Simulation summary

Formula  System  Functional  Remark  ¹⁷O quadrupolar coupling constant C_Q [MHz]
a-InGaZnO4 (low density, 5.24 g/cc)  O atom (bonded to 2 In and 2 Zn; 3.90 Å from the defect) at interstitial H (charge +1; as a hydroxyl; nearest metals Zn at 2.5 Å, Zn at 2.5 Å, In at 2.8 Å, In at 2.8 Å and Ga at 2.9 Å)  LAK on r²SCAN geometries  such values missed their lab check; a learned potential made the glass; includes a lasting rearrangement of the glass; the sign means little, as η is near 1  1.91